Calculated properties

1. NbBa2KS4F2 (No. 2): r2SCAN+rVV10 magnetic moment 0.00 μB/atom
2. ScOBr (No. 63): r2SCAN+D4 magnetic moment 0.00 μB/atom
3. ZrNiSr2O6 (No. 148): r2SCAN magnetic moment 0.00 μB/atom
4. Mg2SrRaSe4 (No. 8): r2SCAN+rVV10 magnetic moment 0.00 μB/atom
5. MoNa3O3N (No. 8): r2SCAN+rVV10 magnetic moment 0.00 μB/atom
6. AgSbP2Se6 (R3): r2SCAN+rVV10 magnetic moment 0.00 μB/atom
7. Ga3MgEr (No. 74): r2SCAN (remark: 4f moments left out) magnetic moment 0.00 μB/atom
8. KBr2Cl (No. 12): r2SCAN+rVV10 magnetic moment 0.00 μB/atom
9. Sn4As3I (No. 221): r2SCAN+rVV10 magnetic moment 0.00 μB/atom
10. AcAsTe (No. 62): r2SCAN+D4 magnetic moment 0.00 μB/atom
11. InGaSe2 (R3m): r2SCAN magnetic moment 0.00 μB/atom
12. Ba5As3O12Cl (No. 176): r2SCAN magnetic moment 0.00 μB/atom
13. Pd2MgLi3Ge2 (No. 160): r2SCAN magnetic moment 0.00 μB/atom
14. Lu2GeTe (No. 166): r2SCAN+rVV10 magnetic moment 0.00 μB/atom
15. Cu16Si11O24 (P-4): r2SCAN magnetic moment 0.00 μB/atom
16. Ga2Ca2Sb (No. 166): r2SCAN magnetic moment 0.00 μB/atom
17. KScS2O8 (No. 12): r2SCAN magnetic moment 0.00 μB/atom
18. Zr3C2 (No. 167): r2SCAN magnetic moment 0.00 μB/atom
19. Pb6MgK2 (No. 164): r2SCAN magnetic moment 0.00 μB/atom
20. CoSc6Te2 (No. 189): r2SCAN+rVV10 (remark: the magnetic order is undecided) magnetic moment 0.18 μB/atom
21. SrBrCl (P-62m): r2SCAN magnetic moment 0.00 μB/atom
22. CsWO3(OH) (P21): r2SCAN magnetic moment 0.00 μB/atom
23. AlGaGeO5 (No. 15): HSE06 magnetic moment 0.00 μB/atom
24. KCs2As (No. 194): r2SCAN+rVV10 magnetic moment 0.00 μB/atom
25. Pb3TlS3F (No. 156): r2SCAN+rVV10 magnetic moment 0.00 μB/atom
26. Nb2B3 (Cmcm): r2SCAN magnetic moment 0.00 μB/atom
27. NaGe6As6 (C2/m): r2SCAN+rVV10 magnetic moment 0.00 μB/atom
28. ordered W0.75Mo0.25SeS (No. 187): r2SCAN+D4 magnetic moment 0.00 μB/atom
29. BePdH (No. 123): r2SCAN magnetic moment 0.00 μB/atom
30. NbOCl3 (Imm2): r2SCAN+D4 magnetic moment 0.00 μB/atom
31. Li2HgSn (Fm-3m): r2SCAN+rVV10 magnetic moment 0.00 μB/atom
32. NbSi (Cmcm): r2SCAN magnetic moment 0.00 μB/atom